Within PBEsol, an O substitutional on P in Nb1 P1 (#194) (25% O doping) is found to have a unit cell dimension a of 3.168 Å, a unit-cell edge length c of 6.567 Å, an avg. dopant–NN distance (6 neighbors) of 2.353 Å and an atomic volume change ΔΩ/Ω0 of -8.002 %.

Within r2SCAN, Ge substituting for N in cubic Hf3N4 (I-43d) (1 in 16) (remark: doubtful) is found to have a ΔE_sub of 7.65 eV.

Within HSE06+D3(BJ), the (11-20) surface of SrCaO2 (P-6m2) (3.4 Å film) is found to have an EA of 1.06 eV.

Within PET-MAD-S 1.6 (machine-learned potential), a (112̄0) slab of Ga1 In1 Te2 (#166) (4.3-Å-thick slab) is found to have an E_surf of 0.15 J/m2.

A N substitutional on C (site 3 of 5) in C5 Si4 Sn1 (#156) (1/20 substitution) was studied in PBEsol, where its unit cell dimension a equals 3.172 Å, its unit-cell edge length c equals 13.01 Å, its avg. dopant–NN distance (4 neighbors) equals 1.957 Å and its atomic volume change ΔΩ/Ω0 equals -0.440 %.

Within vdW-DF-C09, neutral antisite Bi on the Ge sublattice in Bi1 Ge1 S4 Sb1 (#160) (relative to the pure elements, supercell of 28 atoms) (remark: doubtful: it includes the strain energy of another functional's geometry) is found to have a defect formation enthalpy ΔHf of 0.07 eV.

As4 Ga6 N1 P1 (#8) was studied in GFN1-xTB (tight binding), where its average volume per atom equals 21.7 Å^3/atom.

Within SevenNet-0 (machine-learned potential), Au1 Cu1 In4 (#97) is found to have an average volume per atom of 21.9 Å^3/atom.